First-principles data

compound	space group	method	remark	result
TaWSi<sub>3</sub>C<sub>5</sub>	#156	PBEsol	-	E<sub>form</sub> 0.1 eV atom⁻¹
NaPdAu3C6N6	P312	r2SCAN	-	ρ 5.110 g/cm³; mean NN distance 1.455 Å; a 6.335 Å; lattice constant c 8.196 Å; mean distance d<sub>avg</sub> of the 6 nearest atoms from the Na site 2.582 Å
La<sub>2</sub>AgGa	#225	WC	-	near-Fermi-level density of states (DOS, window half-width ≈ 0.2 eV) 1.125 states/eV per atom; mean Fermi speed 2.648 10⁵ m/s
Hf<sub>3</sub>PAs	#63	PBEsol	-	near-Fermi-level density of states (DOS, window half-width ≈ 0.2 eV) 0.472 states/eV per atom; isotropic shear modulus μ (Hill approximation) 48.46 GPa; polycrystalline Young's modulus (Hill) 130.6 GPa; Poisson's ratio from the Hill-averaged bulk and shear moduli 0.347; polycrystalline longitudinal sound velocity 4.290 km s⁻¹; speed of sound (shear waves, polycrystal) 2.077 km s⁻¹
Cu<sub>2</sub>SnO<sub>4</sub>	#12	MACE-MPA-0 (machine-learned potential)	-	bulk modulus 85 GPa
ordered Zn<sub>0.5</sub>Hg<sub>0.5</sub>S<sub>0.25</sub>Se<sub>0.75</sub>	#113	r2SCAN	-	direction-averaged hole mass m<sub>h</sub> (harmonic mean) 0.129 m_0; 50th-percentile optical transition energy 4.177 eV
Be2Zn3S5	R3m	PET-MAD-S 1.6+D3(BJ) (machine-learned potential)	-	lowest zone-centre optic mode frequency (negative when imaginary) 56.75 cm^-1
Ni<sub>8</sub>CuAu<sub>3</sub>	#187	PBEsol	-	R(589 nm) 65.11 %; n(589 nm) 2.275; extinction coefficient k at 589 nm 3.919; n(193 nm) 1.403; extinction coefficient k at 193 nm 1.663
CrPt4	I4/m	LDA	not the ground state; doubtful: it includes the strain energy of another functional's geometry	E<sub>form</sub> -0.1 eV atom⁻¹
BaAlGeH	#156	TASK	-	direction-averaged hole mass m<sub>h</sub> (harmonic mean) 1.302 m_0
LuAuO2	R-3m	PBEsol	-	lowest zone-centre optic mode frequency (negative when imaginary) 79.44 cm^-1; direction-averaged optical dielectric constant 6.058; isotropically averaged refractive index n(λ → ∞) 2.461; n<sub>e</sub> − n<sub>o</sub> -0.188
MnInF6	R-3m	optPBE-vdW	-	E<sub>form</sub> -2.3 eV atom⁻¹